{"formula": "monoclinic P21/c phase of ZrO2 with 12.5% of its cations replaced by Ge plane by plane in adjacent cation planes normal to a of the polar phase", "case": "stress-free, Zr28Ge4O64 cell", "xc": "r²SCAN+rVV10", "effective coordination number of Ge": 5.3, "average bond length of Ge [Å]": 1.902, "effective coordination number of Zr": 6.5, "average bond length of Zr [Å]": 2.129, "effective coordination number of O": 3.1, "average bond length of O [Å]": 2.092}
{"formula": "slab model of the orthorhombic Pca21 ZrO2 (001) surface (free-standing, 6 cation layers)", "case": "polar axis c, with 1 × (Cl⁻ added on the positive face and H⁺ added on the negative face) per 27 Å² cell", "xc": "r²SCAN+rVV10", "remark": "not checked against measurements; rough, as the bare film leaves this phase", "reaction energy relative to the bare film per pair of charges added to the surfaces, with uptake of HCl (negative if favorable) [eV]": -2.005}
{"formula": "ZrF3 + H⁻ channel of DEA to gaseous ZrHF3", "xc": "CCSD(T)//ωB97X-D3(BJ)", "remark": "not checked against measurements", "minimum energy thermochemically required for the reaction at 0 K [eV]": 2.43}
{"formula": "Be-doped rock-salt MgO (1 Be replacing Mg in 16 formula units)", "case": "(111) film clamped to the lattice of NbN, space group Cm, pseudocubic axes a ≤ b ≤ c, single domain at 0 K and fixed strain", "xc": "DFT (LDA)", "remark": "the same calculation in r2SCAN+rVV10 missed its lab check; r2SCAN+rVV10 misses the rise in permittivity seen in real (Be,Mg)O films", "lowest principal static dielectric constant": 11.7, "middle eigenvalue of ε_static": 12.4, "maximum static dielectric eigenvalue ε_max": 12.7}